Calculations on the reaction HfCl4 → HfCl3* + Cl* at a full inhibitor layer of butanethiol (bound by BuSH + OH* → C4H9S* + H2O; 3.3 per nm²), less one molecule per cell, on amorphous HfO2 surface with an OH density of 6.7 nm⁻² (1.19 nm² supercell) with rev-vdW-DF2//r²SCAN+rVV10 (remark: not checked against measurements; one patch of a glass that a learned potential made) yield an apparent barrier (transition state vs. separated reactants) of -0.68 eV, an Ea from the adsorbed state of 0.83 eV, an inhibitor-induced shift in transition-state energy (inhibited minus uninhibited surface, each at its best site) of 1.09 eV and a reaction energy from the separated reactants to the adsorbed products of -0.93 eV.

With r²SCAN+rVV10, we obtain for the reaction MoOF4 → MoOF3* + F* at a full inhibitor layer of acetic acid (bound by AcOH + OH* → C2H3O2* + H2O; 3.4 per nm²) on amorphous SiO2 surface with an OH density of 4.1 nm⁻² (1.45 nm² supercell) (remark: not checked against measurements; one patch of a glass that a learned potential made; the slab has a lower form) an apparent barrier (transition state vs. separated reactants) of 0.46 eV, an Ea from the adsorbed state of 1.59 eV, an inhibitor-induced shift in transition-state energy (inhibited minus uninhibited surface, each at its best site) of 0.70 eV and a reaction energy from the separated reactants to the adsorbed products of 0.38 eV.